Calculated properties

formula  symmetry  method  bulk modulus [GPa]  expt.
AlSiS3  P-31m, no. 162  rev-vdW-DF2  41  -
Pd2MgAl  P4/mmm, no. 123  r2SCAN meta-GGA  138  -
MgHg2SSe2  Cmc21, no. 36  PET-OMAD-S (machine-learned potential)  51  -
ordered Mg0.5Cd0.5Te0.25S0.75  Cm, no. 8  r2SCAN meta-GGA  53  -
Ti2WRu  P4/mmm, no. 123  MACE-MPA-0 (machine-learned potential)  180  -
Rb2TeSe2  Cmc21, no. 36  MACE-MPA-0+D3(BJ) (machine-learned potential)  18  -
Nb4B7C  P-6m2  PET-OMAD-S (machine-learned potential)  257  -
RbSr2TaO5  Immm  GGA-PBEsol  105  -
chalcopyrite CuAlSe2  I-42d, no. 122  r2SCAN meta-GGA  72  bulk modulus = 84 GPa (chalcopyrite)
Ca3Ag3As2P  P-62m, no. 189  GGA-PBEsol  72  -
ZrAuCu3Ni  R3m, no. 160  SevenNet-0 (machine-learned potential)  146  -
ordered Sc2Si1.5Ge0.5O7  P1, no. 1  rigid-ion Morse (force field)  150  -